First-principles data

SiMe4 adsorbed on fluorinated rutile TiO2(110), with 5.2 terminal F and 5.2 bridging F per nm², non-dissociative adsorption, θ = 0.87 nm⁻² | r²SCAN+rVV10 (remark: the surface is metastable, as it has a lower form) | deformation energy of the surface: 0.00 eV | deformation energy of the adsorbate: 0.00 eV | interaction energy of the deformed adsorbate and surface: -0.36 eV | nonlocal dispersion term of the adsorption energy: -0.28 eV
methanol adsorbed on clean Ag(111), non-dissociative adsorption, θ = 0.87 nm⁻² | r²SCAN+rVV10 | deformation energy of the surface: 0.01 eV | deformation energy of the adsorbate: 0.00 eV | interaction energy of the deformed adsorbate and surface: -0.47 eV | nonlocal dispersion term of the adsorption energy: -0.20 eV | zero-point energy change on adsorption: 0.03 eV | highest harmonic wavenumber of the adsorbate: 3743 cm-1
acetylacetone (enol) adsorbed on Si(111), with one OH on each top Si atom, non-dissociative adsorption, θ = 0.87 nm⁻² | r²SCAN+rVV10 (remark: an idealized termination) | deformation energy of the surface: 0.27 eV | deformation energy of the adsorbate: 0.06 eV | interaction energy of the deformed adsorbate and surface: -1.16 eV | nonlocal dispersion term of the adsorption energy: -0.34 eV
Zr(NEtMe)4 adsorbed on Ge(100)-(2×1), with one H on each dimer atom, non-dissociative adsorption, θ = 0.39 nm⁻² | r²SCAN+rVV10 | deformation energy of the surface: 0.01 eV | deformation energy of the adsorbate: 0.06 eV | interaction energy of the deformed adsorbate and surface: -0.81 eV | nonlocal dispersion term of the adsorption energy: -0.61 eV
OH adsorbed on GaN(10-10), with one OH on each top Ga and one H on each top N, non-dissociative adsorption, θ = 1.01 nm⁻² | r²SCAN+rVV10 (remark: at best metastable, as a reacted form is lower in r2SCAN+rVV10) | deformation energy of the surface: 0.12 eV | deformation energy of the adsorbate: 0.01 eV | interaction energy of the deformed adsorbate and surface: -0.73 eV | nonlocal dispersion term of the adsorption energy: -0.10 eV | zero-point energy change on adsorption: 0.09 eV | highest harmonic wavenumber of the adsorbate: 3248 cm-1
HI adsorbed on bare monoclinic HfO2(-111), coverage 0.76 per nm², intact | r²SCAN+rVV10 (remark: at best metastable, as a reacted form is lower in r2SCAN+rVV10) | deformation energy of the surface: 0.07 eV | deformation energy of the adsorbate: 0.00 eV | interaction energy of the deformed adsorbate and surface: -0.63 eV | nonlocal dispersion term of the adsorption energy: -0.22 eV | zero-point energy change on adsorption: 0.04 eV | highest harmonic wavenumber of the adsorbate: 2260 cm-1
RuCp2 adsorbed on bare W(110), non-dissociative adsorption, θ = 0.88 nm⁻² | r²SCAN+rVV10 (remark: partly dissociated, with a bond stretched by over 18%) | deformation energy of the surface: 0.38 eV | deformation energy of the adsorbate: 8.16 eV | interaction energy of the deformed adsorbate and surface: -12.65 eV
BCl3 adsorbed on fluorinated α-Al2O3(1-102), with 8.2 terminal F and 8.2 bridging F per nm², coverage 0.82 per nm², intact | r²SCAN+rVV10 (remark: the surface is metastable, as it has a lower form; a bond of the surface opens) | deformation energy of the surface: 0.80 eV | deformation energy of the adsorbate: 0.14 eV | interaction energy of the deformed adsorbate and surface: -1.65 eV | nonlocal dispersion term of the adsorption energy: -0.28 eV | zero-point energy change on adsorption: 0.03 eV | highest harmonic wavenumber of the adsorbate: 1075 cm-1
MeOH adsorbed on hydroxylated MgO(111), with 13.1 bridging OH per nm², non-dissociative adsorption, θ = 1.09 nm⁻² | r²SCAN+rVV10 | deformation energy of the surface: 0.19 eV | deformation energy of the adsorbate: 0.03 eV | interaction energy of the deformed adsorbate and surface: -0.81 eV | nonlocal dispersion term of the adsorption energy: -0.14 eV | zero-point energy change on adsorption: 0.04 eV | highest harmonic wavenumber of the adsorbate: 3194 cm-1
chlorotrimethylsilane molecule adsorbed on the clean (100) face of TiC, non-dissociative adsorption, θ = 0.82 nm⁻² | r²SCAN+rVV10 (remark: at best metastable, as a reacted form is lower in r2SCAN+rVV10) | deformation energy of the surface: 0.03 eV | deformation energy of the adsorbate: 0.04 eV | interaction energy of the deformed adsorbate and surface: -0.70 eV | nonlocal dispersion term of the adsorption energy: -0.39 eV
N₂O on the clean Ti-terminated TiN(111) surface, non-dissociative adsorption, θ = 1.08 nm⁻² | r²SCAN+rVV10 (remark: the slab's magnetism is unchecked; the slab's magnetism is probably much exaggerated; at best metastable, as a reacted form is lower in r2SCAN+rVV10) | deformation energy of the surface: 0.66 eV | deformation energy of the adsorbate: 3.78 eV | interaction energy of the deformed adsorbate and surface: -8.51 eV | nonlocal dispersion term of the adsorption energy: -0.24 eV | zero-point energy change on adsorption: -0.03 eV | highest harmonic wavenumber of the adsorbate: 1062 cm-1
acetic acid adsorbed on α-cristobalite SiO2(101) with 4.9 NH2 per nm², non-dissociative adsorption, θ = 0.61 nm⁻² | r²SCAN+rVV10 (remark: the surface is metastable, as it has a lower form) | deformation energy of the surface: 0.12 eV | deformation energy of the adsorbate: 0.07 eV | interaction energy of the deformed adsorbate and surface: -0.98 eV | nonlocal dispersion term of the adsorption energy: -0.21 eV
BCl₃ adsorbed on hydroxylated m-ZrO₂(001), 7.5 bridging OH nm⁻², non-dissociative adsorption, θ = 0.93 nm⁻² | r²SCAN+rVV10 | deformation energy of the surface: 1.29 eV | deformation energy of the adsorbate: 2.27 eV | interaction energy of the deformed adsorbate and surface: -5.55 eV | nonlocal dispersion term of the adsorption energy: -0.41 eV | zero-point energy change on adsorption: 0.03 eV | highest harmonic wavenumber of the adsorbate: 1055 cm-1
XeF₂ adsorbed on hydroxylated β-Ga₂O₃(010) with 5.8 terminal OH and 5.8 bridging OH per nm², non-dissociative adsorption, θ = 0.73 nm⁻² | r²SCAN+rVV10 (remark: at best metastable, as a reacted form is lower in r2SCAN+rVV10) | deformation energy of the surface: 0.18 eV | deformation energy of the adsorbate: 0.06 eV | interaction energy of the deformed adsorbate and surface: -1.03 eV | nonlocal dispersion term of the adsorption energy: -0.28 eV | zero-point energy change on adsorption: 0.02 eV | highest harmonic wavenumber of the adsorbate: 550 cm-1
GaMe3 adsorbed on bare β-Si3N4(10-10), non-dissociative adsorption, θ = 0.76 nm⁻² | r²SCAN+rVV10 (remark: partly dissociated, with a bond stretched by over 18%; at best metastable, as a reacted form is lower in r2SCAN+rVV10) | deformation energy of the surface: 0.77 eV | deformation energy of the adsorbate: 2.58 eV | interaction energy of the deformed adsorbate and surface: -4.79 eV | nonlocal dispersion term of the adsorption energy: -0.29 eV
HBr adsorbed on clean zinc-blende ZnS(110), non-dissociative adsorption, θ = 0.82 nm⁻² | r²SCAN+rVV10 (remark: at best metastable, as a reacted form is lower in r2SCAN+rVV10) | deformation energy of the surface: 0.06 eV | deformation energy of the adsorbate: 0.00 eV | interaction energy of the deformed adsorbate and surface: -0.49 eV | nonlocal dispersion term of the adsorption energy: -0.15 eV | zero-point energy change on adsorption: 0.03 eV | highest harmonic wavenumber of the adsorbate: 2577 cm-1
Ru(EtCp)2 adsorbed on hydroxylated hexagonal La2O3(0001), with 10.0 OH per nm², non-dissociative adsorption, θ = 0.83 nm⁻² | r²SCAN+rVV10 (remark: one of several forms of this termination; the surface is metastable, as it has a lower form) | deformation energy of the surface: 0.07 eV | deformation energy of the adsorbate: 0.03 eV | interaction energy of the deformed adsorbate and surface: -1.11 eV | nonlocal dispersion term of the adsorption energy: -0.66 eV
ZrCl4 adsorbed on AlN(0001), with OH on three in four of the top Al atoms and H2O on the rest, coverage 1.00 per nm², intact | r²SCAN+rVV10 (remark: partly dissociated, with a bond stretched by over 18%; the slab has an unscreened polarization field; the surface is metastable, as it has a lower form; a bond of the surface opens) | deformation energy of the surface: 2.42 eV | deformation energy of the adsorbate: 3.56 eV | interaction energy of the deformed adsorbate and surface: -8.23 eV | nonlocal dispersion term of the adsorption energy: -0.55 eV | zero-point energy change on adsorption: 0.03 eV | highest harmonic wavenumber of the adsorbate: 337 cm-1
NH2 adsorbed on bare GaP(110), coverage 0.80 per nm², intact | r²SCAN+rVV10 | deformation energy of the surface: 1.07 eV | deformation energy of the adsorbate: 0.05 eV | interaction energy of the deformed adsorbate and surface: -2.88 eV | nonlocal dispersion term of the adsorption energy: -0.10 eV | zero-point energy change on adsorption: 0.16 eV | highest harmonic wavenumber of the adsorbate: 3618 cm-1
HNMe2 adsorbed on bare IrO2(110), coverage 0.83 per nm², intact | r²SCAN+rVV10 (remark: the thin slab distorts) | deformation energy of the surface: 0.14 eV | deformation energy of the adsorbate: 0.07 eV | interaction energy of the deformed adsorbate and surface: -3.36 eV | nonlocal dispersion term of the adsorption energy: -0.41 eV
CH₄ on the 0.25 ML fcc-O (2×2) precovered Pt(111) surface, non-dissociative adsorption, θ = 0.94 nm⁻² | r²SCAN+rVV10 | deformation energy of the surface: 0.00 eV | deformation energy of the adsorbate: 0.01 eV | interaction energy of the deformed adsorbate and surface: -0.27 eV | nonlocal dispersion term of the adsorption energy: -0.16 eV | zero-point energy change on adsorption: 0.01 eV | highest harmonic wavenumber of the adsorbate: 3152 cm-1
Si₂Cl₆ on rutile SnO₂(110) with a fluorinated surface of 4.7 terminal and 4.7 bridging F per nm², non-dissociative adsorption, θ = 0.78 nm⁻² | r²SCAN+rVV10 (remark: at best metastable, as a reacted form is lower in r2SCAN+rVV10) | deformation energy of the surface: 0.01 eV | deformation energy of the adsorbate: 0.11 eV | interaction energy of the deformed adsorbate and surface: -0.76 eV | nonlocal dispersion term of the adsorption energy: -0.50 eV
GaMe3 adsorbed on fluorinated bixbyite Y2O3(111), with 9.3 F per nm², non-dissociative adsorption, θ = 0.52 nm⁻² | r²SCAN+rVV10 (remark: one of several forms of this termination) | deformation energy of the surface: 0.20 eV | deformation energy of the adsorbate: 0.41 eV | interaction energy of the deformed adsorbate and surface: -2.11 eV | nonlocal dispersion term of the adsorption energy: -0.38 eV
SiH2I2 adsorbed on hydroxylated bixbyite In2O3(111), with 3.4 bridging OH per nm², coverage 0.56 per nm², intact | r²SCAN+rVV10 (remark: at best metastable, as a reacted form is lower in r2SCAN+rVV10) | deformation energy of the surface: 0.56 eV | deformation energy of the adsorbate: 1.43 eV | interaction energy of the deformed adsorbate and surface: -3.42 eV | nonlocal dispersion term of the adsorption energy: -0.44 eV | zero-point energy change on adsorption: 0.03 eV | highest harmonic wavenumber of the adsorbate: 2215 cm-1